Simulation summary

According to rev-vdW-DF2, CH3CNHCH2(a) → CH3CNHCH(a) + H(a) on the Ru(0001) facet (remark: this method missed its lab check) has a barrier height from the adsorbed reactant to the transition state of 0.41 eV.
According to r²SCAN-D4//ωB97X-D3(BJ), the gas-phase dissociative electron attachment e⁻ + SiMe2F2 → SiMeF2⁻ + CH3 (remark: not checked against measurements) has a thermochemical onset at 0 K of 2.48 eV.
At the DFT (r2SCAN) level, wurtzite AlN with Yb on 33.3% of the cation sites (stress-free, one quasi-random Al32Yb16N48 cell, uniform polarization reversal through the layered hexagonal structure) (remark: the same calculation in r2SCAN+rVV10 missed its lab check; real films switch at far lower fields) shows an intrinsic coercive field from max. dE/dP along the path, forward switching of 21.1 MV/cm and an intrinsic coercive field for backward switching, from the steepest slope of the energy path of 21.3 MV/cm.
According to hybrid DFT (HSE06), wurtzite Al0.67Sc0.33N doped with 12.5% La on the cation sites (stress-free, one quasi-random Al26Sc16La6N48 cell) (remark: the same calculation in r2SCAN+rVV10 missed its lab check) has a kt² of 14.6 %.